Computed values

Within r²SCAN+rVV10, the (110) surface of Pb5Bi2Te8 [C2/m] is found to have a surface energy of 0.37 J/m2. orthorhombic InCu3 [Pmmn, no. 59] was studied in r²SCAN+rVV10, where its spin polarisation of the current, negative for the minority spin equals 0.00 %, its root-mean-square Fermi velocity equals 10.56 10⁵ m/s, its lowest plasma frequency of any direction equals 7.71 eV, its resistivity times mean free path equals 8.1 10⁻¹⁶ Ω m², its resistivity times mean free path, along the best axis equals 7.5 10⁻¹⁶ Ω m² and its resistivity times mean free path, along the worst axis equals 8.8 10⁻¹⁶ Ω m². KNbSe2 [Cm] was studied in r²SCAN+rVV10, where its formation energy equals -1.17 eV/atom. Within Boltzmann equation in the hybrid HSE06, Y5Bi2O6F9 [Cmc21] is found to have a share of the lattice thermal conductivity that is tunnelling between modes in HSE06 at 300 K of 53 %, a mean width of the phonons, as a share of their frequency, in HSE06 at 300 K of 6.5 % and a mean lattice thermal conductivity at 300 K by the Boltzmann equation in HSE06 of 1.29 W/(m K). rhombohedral InBiSe3 [R3m, no. 160] was studied in AMSET without the carriers' screening of phonons (r²SCAN's bands fitted to HSE06's, with spin-orbit coupling), where its peak power factor with electrons at 600 K by AMSET along the best axis equals 5.1 μW/(cm K²), its conductivity with 10¹⁹ electrons per cm³ at 600 K by AMSET equals 51 S/cm and its mobility with 10¹⁹ electrons per cm³ at 600 K by AMSET equals 32 cm²/(V s). Within r²SCAN+rVV10, Cu2CdO4 [P2/c] is found to have a net magnetic moment of 0.00 μB/atom. Within Boltzmann equation in PET-MAD, on a structure that the potential relaxed and DFT didn't, trigonal Ni3Sc2YSb3 [P3m1, no. 156] (temperature: 300) is found to have a mean lattice thermal conductivity at 300 K by the Boltzmann equation in a learned potential of 7.31 W/(m K), a lattice thermal conductivity in its best direction at 300 K by the Boltzmann equation in a learned potential of 7.81 W/(m K), a lattice thermal conductivity in its worst direction at 300 K by the Boltzmann equation in a learned potential of 6.31 W/(m K), a ratio of the best direction's lattice thermal conductivity to the worst's at 300 K by the Boltzmann equation in a learned potential of 1.24, a mean lattice thermal conductivity with one isotope of each element at 300 K by the Boltzmann equation in a learned potential of 7.47 W/(m K) and a mean width of the phonons, as a share of their frequency, at 300 K by the Boltzmann equation in a learned potential of 0.68 %. hexagonal AlFe3Te2 [P63/mmc, no. 194] was studied in r2SCAN, where its shear modulus equals 15 GPa and its Young's modulus equals 39 GPa.